Compound	System	Theory	Remark	Result
(101) surface of α-cristobalite SiO2 with a single-silanol density of 4.9 nm⁻²	C atom (bonded to 3 H and In; one of 2 alike) of intact adsorbed InMe2Cl, θ = 0.61 nm⁻²	HSE06 ΔSCF on r²SCAN+rVV10 geometries	not checked against measurements	core-level C 1s binding-energy shift (relative to C bonded to 3 H and In in gaseous InMe2Cl) -0.73 eV
ferroelectric orthorhombic HfO2	(Zr(Hf) + O(i)) complex, charge +1, spin 1/2, about C1 symmetry, nucleus: Hf with 7 O at 2.03 to 2.25 Å, 4.56 Å from the atom with the most spin	DFT-HSE06	this charge is never the stable one; the electron may be partly the host's own; the isotropic part lacks core polarization	principal ¹⁷⁷Hf hyperfine value (smallest in size) 4.11 MHz; principal ¹⁷⁷Hf hyperfine value (middle in size) 4.15 MHz; principal ¹⁷⁷Hf hyperfine value (largest in size) 6.68 MHz
wurtzite Al0.67Sc0.33N(0001) film sandwiched between two Mo(110) electrodes under short-circuit boundary conditions	8 cation planes thick, ordered alloy with zigzag chains of the rarer cation, bcc Mo strained to fit the film, abrupt single-domain model, with Hf in place of all the outermost cations at its top interface, polarized away from the top interface	RPBE on r²SCAN+rVV10 geometries	not checked against measurements	shift of the top interface's electron barrier from the stoichiometric interface's -0.10 eV
an O vacancy holding one H in amorphous In-W oxide (In:W = 14:1)	10 sampled sites that can trap electrons, Fermi level at the conduction band minimum	DFT-HSE06	a learned potential made the glass; not checked against measurements; single trapped electrons weren't searched, and may be lower in hybrids	share of sites whose stable charge is +1 100 %
oxygen interstitial near the heterointerface of an amorphous ZrO2 film on amorphous Al2O3	in a-ZrO2, 5.3 Å from interface 1, nearest neighbours 1 O + 2 Zr (q = +2) and 3 Zr (q = -2)	HISS	one site in one model; the defect moves or rebonds away from this site; the same calculation in HSE06 missed its lab check	effective correlation energy U (charge +1) 0.93 eV
adsorbate-free amorphous InGaZnO4	one impact of a neutral 35 eV Ar atom, impacting along the normal, in-plane distances 0.86 Å from O (2.0 Å below the top) and 1.02 Å from Zn (2.0 Å below the top), at 0 K, when the force on the projectile peaks	RPBE on r²SCAN geometries	not checked against measurements; one trajectory, not a mean; a learned potential made the glass	potential energy (relative to the slab at rest and the projectile far away) 19.78 eV
4H-SiC	(Mg(Si) + V(Si)) complex, kk configuration on Si sites, total magnetic moment 0 μ_B for q = 0 and 1 μ_B for q = -1, metastable configuration for q = 0	HISS + one-dimensional multiphonon theory with HSE06 coupling	the same atoms are lower as another defect; may be a broken-symmetry spin state; from an extrapolated curve; near or past the s-wave limit, so it only shows fast capture; depends on where the coupling is taken; such values missed their lab check badly, and real capture can be far faster	direct multiphonon capture cross-section at 300 K (hole capture at charge -1) 9.2e-14 cm²
beta-Ga2O3	Nb(Ga) defect, on Ga bonded to 6 O at 2.00 Å on average, magnetization 0 μB per cell at charge +2 and 1 μB per cell at charge +1	DD-r²SCAN	such values missed their lab check	vertical emission energy if radiative (electron capture at charge +2) 0.76 eV; vertical photoionization energy (electron release from charge +1) 3.06 eV
clean (100) surface of germanium with p(2×2) ordering of buckled dimers	surface Ge atom (bonded to 3 Ge, and to N of the adsorbate; 0.5 Å below the adsorbate-free surface's top heavy atom; one of 2 alike) beside the adsorbed product of the step Ti(NMe2)4 → Ti(NMe2)3* + NMe2*, θ = 0.78 nm⁻²	r²SCAN+rVV10	the product may have lower forms	shortest bond length Ge-Ge 2.45 Å; longest bond length Ge-Ge 2.50 Å; bond length Ge-N (to the adsorbate) 1.88 Å
amorphous InGaO_x (In/Ga = 2/1)	In atom (bonded to 6 O and 1 H; to 7 O without the defect; 2.31 Å from the defect) at an O vacancy with one H 4.1 Å away (charge -1; as H on metal; the missing O was bonded to 1 In and 2 Ga; the metals nearest to the vacant site are In at 1.6 Å, In at 1.6 Å, In at 2.9 Å, In at 3.2 Å and Ga at 3.5 Å)	LAK on r²SCAN geometries	such values missed their lab check, which had only other elements; a learned potential made the glass; metals trap two of the electrons, and in HSE06 such forms are almost never as stable as charge +1	quadrupole coupling C_Q of ¹¹⁵In 195 MHz
hydroxylated anatase TiO2 (001) facet with 4.7 singly coordinated OH groups per nm²	O atom (in C2H7O3Ti; bonded to H and Ti; accepting an H bond from O, donating an H bond to O) of the adsorbed product of the step O-Ti(OMe)3* + H2O → O-Ti(OH)(OMe)2* + MeOH (earlier: Ti(OMe)4 monomer binds at O-H and loses OMe as MeOH), θ = 0.78 nm⁻²	r²SCAN ΔSCF on r²SCAN+rVV10 geometries	its lab check passed, but had no case like this; the real surface's full reconstruction is left out; the product may have lower forms	core-level O 1s binding energy (from the vacuum level of the adsorbate-free surface, calibrated to one measured line) 536.72 eV; core-level O 1s binding-energy shift (relative to the substrate's own line) 1.07 eV; initial-state part of the O 1s shift (relative to the substrate's own line) -0.26 eV; final-state (screening) part of the O 1s shift (relative to the substrate's own line) 1.33 eV
adsorbed SiH2I2 on a CoSi(100) surface terminated by cobalt and silicon and already carrying 2.6 acetylacetonate ligands per square nanometer	1.56 nm² cell, acac: acetylacetonate	rev-vdW-DF2	this method missed its lab check on clean surfaces; it may split as it lands; an adsorbate has partly split; an adsorbed state may be short-lived; the clean surface's cell may differ in width	change in adsorption energy from the clean surface (positive if weaker) 1.40 eV
Zn-doped BaTiO3 perovskite (1 Zn replacing Ba per 8 f.u.)	P4mm, stress-free, axes a_pc ≤ b_pc ≤ c_pc	PBEsol on r²SCAN+rVV10 geometries	not checked against measurements	mean Born effective charge of Ti along a 6.61 e; mean Born effective charge of Ti along b 6.61 e; mean Born effective charge of Ti along c 5.08 e; mean Born effective charge of O along a -3.11 e; mean Born effective charge of O along b -3.11 e; mean Born effective charge of O along c -2.61 e
bare α-Al2O3(1-102)	etch step *Al + *OH + HCl(g) → *Al-Cl + H2O(g) (HCl turning OH into H2O; once the site has reacted with 1 HCl), 1.22 nm² cell	HSE06-D3(BJ)//r²SCAN+rVV10	the saddle covers only a later part of the step	computed gap of the thin slab with its surface states (at the transition state) 5.56 eV
gaseous Ir(thd)(CO)2	name: dicarbonyl(2,2,6,6-tetramethyl-3,5-heptanedionato)iridium	G0W0@ωB97X-D3(BJ)//ωB97X-D3(BJ)	not checked against measurements	binding energy of occupied level 25 (counted from the highest, with levels of like energy grouped) 16.9 eV; binding energy of occupied level 26 (counted from the highest, with levels of like energy grouped) 17.1 eV; binding energy of occupied level 27 (counted from the highest, with levels of like energy grouped) 17.7 eV; binding energy of occupied level 28 (counted from the highest, with levels of like energy grouped) 17.9 eV; binding energy of occupied level 29 (counted from the highest, with levels of like energy grouped) 18.7 eV; binding energy of occupied level 30 (counted from the highest, with levels of like energy grouped) 19.2 eV
Si(110), with one H on each top Si atom, then modified (added H: 1.6 per nm²)	recoil ejection of SiH2 from the surface, kick along the outward normal to the group SiH2 as a whole, which has 2 Si-Si bonds to the surface and whose Si lies 1.30 Å below the highest atom, 1.25 nm² cell at 0 K	HSE06 on r²SCAN geometries	the same calculation in r2SCAN missed its lab check on differences between elements' cohesive energies	frozen-atom removal energy (to take neutral SiH2 far away with every atom frozen) 5.26 eV